Calculated properties

Within DFT-r2SCAN, the (201) surface of Sc4Ag2GaAl (P4/mmm) is found to have a surface energy of 1.43 J/m².
BeB2 (#164) was studied in DFT-r2SCAN, where its volume equals 7.3 Å³ per atom.